DFT results

## a-SiO2 with 4.1 F atoms/nm², etch step (*O)2SiF2 + HF(g) + HF(g) → (*O)SiF3 + *OH + HF(g) (HF breaking the Si-O back bond, with a second HF as the proton's relay), at the Si atom initially bonded to two F (1.56, 1.58 Å) and two O (1.60, 1.61 Å), 1.61 Å bond cleaved, 1.45 nm² surface cell
r2SCAN+rVV10 results
remark: one patch of a glass that a learned potential made; one site of one small amorphous model; the surface is metastable, as it has a lower form
lower bound on the imaginary frequency of the transition state: 678 1/cm